Simulation summary

formula & space group & method & result \\
\hline
CsTbCdTe3 & Cmcm & r2SCAN+rVV10 & bulk over shear modulus 1.51; longitudinal sound speed 2.65 km/s; transverse sound speed 1.57 km/s; mean sound speed 1.74 km/s; Debye temperature 155 K; minimum lattice thermal conductivity 0.29 W/(m K) \\
monoclinic RbInPu$_2$Br$_8$ & P2/m, monoclinic & r2SCAN+rVV10 & energy above hull 85 meV/atom; cohesive energy 3.58 eV/atom; density 4.83 g/cm³; formation energy with spin-orbit coupling -1.660 eV/atom \\